## Y2HfN3 [Immm]
r2SCAN meta-GGA results
atomic volume: 13.4 Å³/atom

## LiMgTi2N [P3m1]
DFT (PBEsol) results
atomic volume: 15.5 Å³/atom

## PbSnS2 [R-3m]
r²SCAN+rVV10 results
atomic volume: 25.2 Å³/atom

## LuCu2Si2 [I4/mmm]
r2SCAN meta-GGA results
atomic volume: 15.0 Å³/atom